{"formula": "Zr2Ta2WC5", "sg": "C2/m", "case": "(100) surface, 4.6 Å film", "xc": "PBEsol", "E_surf [J/m^2]": 3.9}
{"formula": "NiCu8Ga6 (0001) surface", "sg": "R-3, rhombohedral", "case": "9.9 Å thick layer", "xc": "PBEsol", "E_surf [J/m^2]": 1.2}
{"formula": "Au3Ag2In3 (10-11) surface", "sg": "P63/mcm, hexagonal", "case": "11.0 Å thick layer", "xc": "WC", "remark": "doubtful: it includes the strain energy of another functional's geometry", "E_surf [J/m^2]": 0.9}
{"formula": "HfZrAg2", "sg": "P4mm", "case": "(110) surface, 9.7 Å film", "xc": "PBEsol", "E_surf [J/m^2]": 1.7}
{"formula": "Co2NiAl4 (11-20) surface", "sg": "R3m, rhombohedral", "case": "5.4 Å thick layer", "xc": "HSE06", "remark": "doubtful: it includes the strain energy of another functional's geometry", "E_surf [J/m^2]": 1.5}
{"formula": "TiSe2 (0 0 1) surface", "sg": "Fd-3m, cubic", "case": "7.5 Å thick layer", "xc": "vdW-DF3-opt2", "E_surf [J/m^2]": 0.6}
{"formula": "TiTaMo4 (1 0 0) surface", "sg": "Cmmm, orthorhombic", "case": "8.9 Å thick layer", "xc": "r2SCAN+SOC", "remark": "doubtful: it includes the strain energy of another functional's geometry", "E_surf [J/m^2]": 2.8}
{"formula": "Hf2Zr2CN (1 0 0) surface", "sg": "Cmmm, orthorhombic", "case": "11.3 Å thick layer", "xc": "HSE06", "remark": "doubtful: it includes the strain energy of another functional's geometry", "E_surf [J/m^2]": 2.2}
{"formula": "CoPt3Ni2", "sg": "C2/m", "case": "(100) surface, 6.5 Å film", "xc": "r2SCAN+rVV10", "E_surf [J/m^2]": 2.0}
{"formula": "γ′-Ni3Al", "sg": "Pm-3m", "case": "(311) surface, 6.4 Å film", "xc": "r2SCAN", "remark": "doubtful: it includes the strain energy of another functional's geometry", "E_surf [J/m^2]": 2.6}
{"formula": "Rh5CoAl4 (1 1 0) surface", "sg": "P4/mmm, tetragonal", "case": "4.2 Å thick layer", "xc": "PBEsol", "E_surf [J/m^2]": 2.2}
{"formula": "Ti3Fe2Ga (1 1 0) surface", "sg": "P4/mmm, tetragonal", "case": "8.2 Å thick layer", "xc": "optB88-vdW", "remark": "doubtful: it includes the strain energy of another functional's geometry", "E_surf [J/m^2]": 2.1}
{"formula": "Zr4Zn3Al", "sg": "P4/mmm", "case": "(110) surface, 10.8 Å film", "xc": "LDA", "remark": "doubtful: it includes the strain energy of another functional's geometry", "E_surf [J/m^2]": 1.9}
{"formula": "ScCoCuIn (1 1 0) surface", "sg": "F-43m, cubic", "case": "6.6 Å thick layer", "xc": "N12", "remark": "doubtful: it includes the strain energy of another functional's geometry", "E_surf [J/m^2]": 1.5}
{"formula": "BaPdO3 (1 1 0) surface", "sg": "C2/m, monoclinic", "case": "9.7 Å thick layer", "xc": "CHGNet 0.3.0 (machine-learned potential)", "E_surf [J/m^2]": 0.4}
{"formula": "V2Rh3 (0 1 0) surface", "sg": "Immm, orthorhombic", "case": "5.4 Å thick layer", "xc": "MACE-MPA-0 (machine-learned potential)", "remark": "doubtful: the cell's symmetry or starting geometry may have kept it from a lower structure", "E_surf [J/m^2]": 2.5}
{"formula": "ordered In0.75Ga0.25P0.25As0.75 (11-20) surface", "sg": "P3m1, trigonal", "case": "4.2 Å thick layer", "xc": "r2SCAN+D4", "E_surf [J/m^2]": 0.6}
{"formula": "WTiO4 (0 0 1) surface", "sg": "P21, monoclinic", "case": "15.2 Å thick layer", "xc": "r2SCAN", "E_surf [J/m^2]": 1.6}
{"formula": "TaIrSi (0 0 1) surface", "sg": "Pnma, orthorhombic", "case": "10.9 Å thick layer", "xc": "r2SCAN+D3(BJ)", "E_surf [J/m^2]": 3.6}
{"formula": "YAsO", "sg": "Imm2", "case": "(100) surface, 5.9 Å film", "xc": "PBEsol", "remark": "doubtful: the cell's symmetry or starting geometry may have kept it from a lower structure", "E_surf [J/m^2]": 1.1}
{"formula": "BaSr5O6 (0 1 0) surface", "sg": "C2/m, monoclinic", "case": "16.5 Å thick layer", "xc": "PBEsol", "E_surf [J/m^2]": 1.3}
{"formula": "Ir2PdSn4 (10-11) surface", "sg": "R-3m, rhombohedral", "case": "10.8 Å thick layer", "xc": "r2SCAN", "E_surf [J/m^2]": 1.0}
{"formula": "TiAl2 (10-10) surface", "sg": "P63/mmc, hexagonal", "case": "8.8 Å thick layer", "xc": "r2SCAN+rVV10", "E_surf [J/m^2]": 1.8}
{"formula": "β-RbCuC2 (1 1 0) surface", "case": "9.5 Å thick layer", "xc": "r2SCAN", "E_surf [J/m^2]": 0.2}
{"formula": "CaAgCuSi2", "sg": "I-4m2", "case": "(100) surface, 8.2 Å film", "xc": "r2SCAN", "E_surf [J/m^2]": 1.2}
{"formula": "WRuGe2", "sg": "Fm-3m", "case": "(110) surface, 8.6 Å film", "xc": "r2SCAN", "E_surf [J/m^2]": 1.1}
{"formula": "HfTiMoNi (1 1 0) surface", "sg": "P4mm, tetragonal", "case": "9.0 Å thick layer", "xc": "r2SCAN", "E_surf [J/m^2]": 2.2}
{"formula": "ZnTiF6 (11-20) surface", "sg": "R-3, rhombohedral", "case": "13.3 Å thick layer", "xc": "LDA", "remark": "doubtful: it includes the strain energy of another functional's geometry", "E_surf [J/m^2]": 0.8}
{"formula": "YZn2Ga2", "sg": "I4/mmm", "case": "(100) surface, 12.1 Å film", "xc": "r2SCAN", "remark": "doubtful: the cells may differ in a second way, such as a distortion that only some of them made, so their differences needn't come from the stated change", "E_surf [J/m^2]": 1.1}
{"formula": "ScRu3Sn2 (10-10) surface", "sg": "P-3m1, trigonal", "case": "3.9 Å thick layer", "xc": "PBEsol", "E_surf [J/m^2]": 2.0}
{"formula": "SrCuSn2 (0 0 1) surface", "sg": "Cmcm, orthorhombic", "case": "4.5 Å thick layer", "xc": "r2SCAN", "E_surf [J/m^2]": 0.8}
{"formula": "InAuCuBi (11-20) surface", "sg": "P3m1, trigonal", "case": "6.5 Å thick layer", "xc": "rev-vdW-DF2", "remark": "doubtful: it includes the strain energy of another functional's geometry", "E_surf [J/m^2]": 0.8}